First-principles data

Q: What does Boltzmann equation in r2SCAN give for ordered Mg₀.₅Hg₀.₅Te (I-42d) (temperature: 300)?
A: The mean phonon thermal conductivity at room temperature calculated with the r2SCAN functional is 0.799 W/(m·K), the lattice thermal conductivity along the least conductive direction at room temperature (BTE, r2SCAN) is 0.79 W/(m·K), the max/min LTC anisotropy at room temperature (DFT-r2SCAN + BTE) is 1.04, the mean phonon Γ/ω at room temperature (r2SCAN BTE) is 4.46 % and the Wigner coherence term as a fraction of the total lattice thermal conductivity at room temperature (r2SCAN, Boltzmann transport) is 10.39 %.

Task: estimate the Boltzmann equation in r2SCAN result for BeCd₂Te₃ (Cmc2₁) (temperature: 300).
Answer: mean phonon thermal conductivity at room temperature calculated with the r2SCAN functional 4.53 W/(m·K), lattice thermal conductivity along the least conductive direction at room temperature (BTE, r2SCAN) 4.28 W/(m·K), max/min LTC anisotropy at room temperature (DFT-r2SCAN + BTE) 1.12, mean phonon Γ/ω at room temperature (r2SCAN BTE) 1.02 % and Wigner coherence term as a fraction of the total lattice thermal conductivity at room temperature (r2SCAN, Boltzmann transport) 1.53 %

Task: estimate the Boltzmann equation in r2SCAN result for MgCdSe2 (Pna21) (temperature: 300).
Answer: mean phonon thermal conductivity at room temperature calculated with the r2SCAN functional 4.8 W/(m·K), lattice thermal conductivity along the least conductive direction at room temperature (BTE, r2SCAN) 4.41 W/(m·K), max/min LTC anisotropy at room temperature (DFT-r2SCAN + BTE) 1.21, mean phonon Γ/ω at room temperature (r2SCAN BTE) 1.10 % and Wigner coherence term as a fraction of the total lattice thermal conductivity at room temperature (r2SCAN, Boltzmann transport) 2.00 %

Task: estimate the Boltzmann equation in r2SCAN result for half-Heusler PtSbSc (temperature: 300).
Answer: mean phonon thermal conductivity at room temperature calculated with the r2SCAN functional 12.1 W/(m·K), lattice thermal conductivity along the least conductive direction at room temperature (BTE, r2SCAN) 12.10 W/(m·K), max/min LTC anisotropy at room temperature (DFT-r2SCAN + BTE) 1.00, mean phonon Γ/ω at room temperature (r2SCAN BTE) 0.64 % and Wigner coherence term as a fraction of the total lattice thermal conductivity at room temperature (r2SCAN, Boltzmann transport) 0.52 %

Task: estimate the Boltzmann equation in r2SCAN result for Ca2NdTaO6 (P21) (temperature: 300).
Answer: mean phonon thermal conductivity at room temperature calculated with the r2SCAN functional 2.05 W/(m·K), lattice thermal conductivity along the least conductive direction at room temperature (BTE, r2SCAN) 1.97 W/(m·K), max/min LTC anisotropy at room temperature (DFT-r2SCAN + BTE) 1.10, mean phonon Γ/ω at room temperature (r2SCAN BTE) 3.96 % and Wigner coherence term as a fraction of the total lattice thermal conductivity at room temperature (r2SCAN, Boltzmann transport) 27.09 %

Q: What does Boltzmann equation in r2SCAN give for Cu₆NbSe₈Ta (P-4m2) (temperature: 300)?
A: The mean phonon thermal conductivity at room temperature calculated with the r2SCAN functional is 5.16 W/(m·K), the lattice thermal conductivity along the least conductive direction at room temperature (BTE, r2SCAN) is 4.99 W/(m·K), the max/min LTC anisotropy at room temperature (DFT-r2SCAN + BTE) is 1.05, the r2SCAN average phonon linewidth-to-frequency ratio at room temperature is 1.8 % and the Wigner coherence term as a fraction of the total lattice thermal conductivity at room temperature (r2SCAN, Boltzmann transport) is 1.71 %.

Task: estimate the Boltzmann equation in r2SCAN result for Na₅O₅U (C2/m) (temperature: 300) (remark: without scattering by spins).
Answer: mean phonon thermal conductivity at room temperature calculated with the r2SCAN functional 2.81 W/(m·K), lattice thermal conductivity along the least conductive direction at room temperature (BTE, r2SCAN) 2.44 W/(m·K) and max/min LTC anisotropy at room temperature (DFT-r2SCAN + BTE) 1.37

Task: estimate the Boltzmann equation in r2SCAN result for CuGaSSe (Cc) (temperature: 300).
Answer: mean phonon thermal conductivity at room temperature calculated with the r2SCAN functional 7.43 W/(m·K), lattice thermal conductivity along the least conductive direction at room temperature (BTE, r2SCAN) 6.49 W/(m·K), max/min LTC anisotropy at room temperature (DFT-r2SCAN + BTE) 1.27, mean phonon Γ/ω at room temperature (r2SCAN BTE) 2.11 % and Wigner coherence term as a fraction of the total lattice thermal conductivity at room temperature (r2SCAN, Boltzmann transport) 1.74 %

Q: What does Boltzmann equation in r2SCAN give for BaCaMgP₂ (P3m1) (temperature: 300)?
A: The mean phonon thermal conductivity at room temperature calculated with the r2SCAN functional is 2.73 W/(m·K), the lattice thermal conductivity along the least conductive direction at room temperature (BTE, r2SCAN) is 2.51 W/(m·K), the max/min LTC anisotropy at room temperature (DFT-r2SCAN + BTE) is 1.13, the mean phonon Γ/ω at room temperature (r2SCAN BTE) is 2.62 % and the Wigner coherence term as a fraction of the total lattice thermal conductivity at room temperature (r2SCAN, Boltzmann transport) is 3.76 %.

Q: What does Boltzmann equation in r2SCAN give for CdMg₂Te₅Zn₂ (C2) (temperature: 300)?
A: The mean phonon thermal conductivity at room temperature calculated with the r2SCAN functional is 6.4 W/(m·K), the lattice thermal conductivity along the least conductive direction at room temperature (BTE, r2SCAN) is 6.20 W/(m·K), the max/min LTC anisotropy at room temperature (DFT-r2SCAN + BTE) is 1.07, the mean phonon Γ/ω at room temperature (r2SCAN BTE) is 1.08 % and the Wigner coherence term as a fraction of the total lattice thermal conductivity at room temperature (r2SCAN, Boltzmann transport) is 1.14 %.

Task: estimate the Boltzmann equation in r2SCAN result for O₁₂TeY₆ (R-3) (temperature: 300).
Answer: mean phonon thermal conductivity at room temperature calculated with the r2SCAN functional 6.42 W/(m·K), lattice thermal conductivity along the least conductive direction at room temperature (BTE, r2SCAN) 5.83 W/(m·K), max/min LTC anisotropy at room temperature (DFT-r2SCAN + BTE) 1.31, mean phonon Γ/ω at room temperature (r2SCAN BTE) 1.65 % and Wigner coherence term as a fraction of the total lattice thermal conductivity at room temperature (r2SCAN, Boltzmann transport) 6.59 %

Q: What does Boltzmann equation in r2SCAN give for AgGaTe₃Zn (C222₁) (temperature: 300)?
A: The mean phonon thermal conductivity at room temperature calculated with the r2SCAN functional is 2.8 W/(m·K), the lattice thermal conductivity along the least conductive direction at room temperature (BTE, r2SCAN) is 2.33 W/(m·K), the max/min LTC anisotropy at room temperature (DFT-r2SCAN + BTE) is 1.33, the mean phonon Γ/ω at room temperature (r2SCAN BTE) is 2.00 % and the Wigner coherence term as a fraction of the total lattice thermal conductivity at room temperature (r2SCAN, Boltzmann transport) is 4.03 %.

Task: estimate the Boltzmann equation in r2SCAN result for Hg₂O₄Pb (Pbam) (temperature: 300) (remark: without scattering by electrons).
Answer: mean phonon thermal conductivity at room temperature calculated with the r2SCAN functional 1.96 W/(m·K), lattice thermal conductivity along the least conductive direction at room temperature (BTE, r2SCAN) 1.56 W/(m·K) and max/min LTC anisotropy at room temperature (DFT-r2SCAN + BTE) 1.75

Task: estimate the Boltzmann equation in r2SCAN result for Y₂GeO₅ (yttrium oxyorthogermanate) (C2/c) (temperature: 300).
Answer: mean phonon thermal conductivity at room temperature calculated with the r2SCAN functional 3.04 W/(m·K), lattice thermal conductivity along the least conductive direction at room temperature (BTE, r2SCAN) 2.86 W/(m·K), max/min LTC anisotropy at room temperature (DFT-r2SCAN + BTE) 1.09, mean phonon Γ/ω at room temperature (r2SCAN BTE) 2.22 % and Wigner coherence term as a fraction of the total lattice thermal conductivity at room temperature (r2SCAN, Boltzmann transport) 18.00 %

Task: estimate the Boltzmann equation in r2SCAN result for AsIn₃S₃ (R3m) (temperature: 300).
Answer: mean phonon thermal conductivity at room temperature calculated with the r2SCAN functional 8.25 W/(m·K), lattice thermal conductivity along the least conductive direction at room temperature (BTE, r2SCAN) 7.91 W/(m·K), max/min LTC anisotropy at room temperature (DFT-r2SCAN + BTE) 1.13, mean phonon Γ/ω at room temperature (r2SCAN BTE) 1.25 % and Wigner coherence term as a fraction of the total lattice thermal conductivity at room temperature (r2SCAN, Boltzmann transport) 1.31 %

Task: estimate the Boltzmann equation in r2SCAN result for AgAlTe₄Zn₂ (I-4) (temperature: 300).
Answer: mean phonon thermal conductivity at room temperature calculated with the r2SCAN functional 4.32 W/(m·K), lattice thermal conductivity along the least conductive direction at room temperature (BTE, r2SCAN) 4.09 W/(m·K), max/min LTC anisotropy at room temperature (DFT-r2SCAN + BTE) 1.09, mean phonon Γ/ω at room temperature (r2SCAN BTE) 1.42 % and Wigner coherence term as a fraction of the total lattice thermal conductivity at room temperature (r2SCAN, Boltzmann transport) 1.81 %